First-principles data

compound & case & theory & remark & transition level above valence band of amorphous InGaZnO4 (-3/-4) [eV] \\
\hline
Si vacancy near the interface of amorphous SiO$_{2}$ on amorphous InGaZnO$_{4}$ & 1.8 Å from interface 1 on the amorphous SiO$_{2}$ side & HISS & one site in one model; a metastable level in HSE06; the defect moves or rebonds away from this site; includes a wider rearrangement of the stack; an unsure charge correction; the same calculation in HSE06 missed its lab check & 1.85 \\